Computed values

formula & space group & system & theory & E$_{strained}$ − E$_{unstrained}$ [meV atom⁻¹] & average in-plane normal stress (+ tensile, − compressive) [GPa] \\
\hline
In4P3N & P-43m & -0.8% biaxial strain in the (001) plane & DFT (PBE) & 0.931 & -0.756 \\